Simulation summary

Q: What does r2SCAN meta-GGA give for RbBe₂(BO₃)F₂ (space group R3̄c, No. 167)?
A: The free path beyond which half of the heat is carried at 300 K by the Boltzmann equation in r2SCAN is 5.1 nm, the mean lattice thermal conductivity with one isotope of each element at 300 K by the Boltzmann equation in r2SCAN is 3.65 W/(m K) and the share of the heat-carrying phonons' scattering that is by four-phonon collisions at 300 K by the Boltzmann equation in r2SCAN is 16 %.